Simulation summary

C₁₄H₁₆CoN₆O₄S₂ (space group P1̄) / r²SCAN+rVV10 shifted to the HSE06 gap / refractive index at 589 nm in a direction 19° from the b axis 1.66 / refractive index n for 589 nm light polarised at 35° to the c axis 1.76 / n(589 nm) at 18° from the a axis 1.86